Simulation summary

Within r²SCAN, Ba$_{3}$Sr$_{3}$InGa$_{2}$ (P$\bar{6}$2m, hexagonal) is found to have a closest Sr–Ga contact distance of 3.23 Å and a closest Ba–In contact distance of 3.61 Å.

Zr$_{2}$Co$_{3}$CuAl$_{2}$ (P3m1, trigonal) was studied in r²SCAN, where its closest Co–Co contact distance equals 2.41 Å, its closest Co–Al contact distance equals 2.50 Å, its closest Cu–Al contact distance equals 2.52 Å and its closest Zr–Co contact distance equals 2.66 Å.

BaCa3Se4 (P63/mmc) was studied in r2SCAN+rVV10, where its closest Ca–Se contact distance equals 2.97 Å and its closest Ba–Se contact distance equals 3.23 Å.

Ti3TaMo8 (Immm) was studied in r²SCAN, where its closest Mo–Mo contact distance equals 2.67 Å, its closest Ti–Mo contact distance equals 2.76 Å and its closest Ta–Mo contact distance equals 2.78 Å.

Within r²SCAN, Rh$_{4}$Zn$_{2}$SnSi (P4/mmm, tetragonal) is found to have a closest Rh–Si contact distance of 2.54 Å, a closest Rh–Zn contact distance of 2.54 Å and a closest Rh–Sn contact distance of 2.72 Å.

Hf$_{8}$C$_{3}$P$_{2}$N$_{3}$ (P$\bar{3}$m1, trigonal) was studied in r²SCAN, where its closest Hf–C contact distance equals 2.25 Å, its closest Hf–N contact distance equals 2.26 Å and its closest Hf–P contact distance equals 2.59 Å.

MgNi4Bi (F-43m) was studied in r²SCAN, where its closest Ni–Ni contact distance equals 2.43 Å, its closest Mg–Ni contact distance equals 2.87 Å and its closest Ni–Bi contact distance equals 2.87 Å.

NaSn(AsO$_{4}$)(CO$_{3}$) (P2$_{1}$, monoclinic) was studied in r²SCAN, where its closest C–O contact distance equals 1.22 Å, its closest As–O contact distance equals 1.67 Å, its closest Sn–O contact distance equals 2.02 Å and its closest Na–O contact distance equals 2.36 Å.

Sr2Fe4GeP3 (Amm2) was studied in r²SCAN, where its closest Fe–P contact distance equals 2.28 Å, its closest Fe–Ge contact distance equals 2.42 Å, its closest Sr–P contact distance equals 3.18 Å and its closest Sr–Ge contact distance equals 3.20 Å.

Within r2SCAN+rVV10, Na1 Pu2 Rb3 Se6 (C2/m, no. 12) is found to have a closest Pu–Se contact distance of 2.84 Å, a closest Na–Se contact distance of 3.03 Å and a closest Rb–Se contact distance of 3.33 Å.

Within r²SCAN, Y5Pt2As (I4/mcm) is found to have a closest Y–Pt contact distance of 2.91 Å and a closest Y–As contact distance of 3.22 Å.

CrSbO4 (P21/c) was studied in r2SCAN+U, where its closest Sb–O contact distance equals 1.96 Å and its closest Cr–O contact distance equals 1.99 Å.